DFT results

HfInZn in P6_3/mmc by r2SCAN -> volume 19 Å³/atom
HfNa2O6Te in R-3 by CAM-B3LYP+SOC -> volume 12 Å³/atom
ordered Ga2.5Al0.5NAs2 in P3m1 by r2SCAN -> volume 19 Å³/atom
3R-molybdenum(IV) selenide, +0.75% uniaxial strain along [11-20] by rev-vdW-DF2 -> volume 21 Å³/atom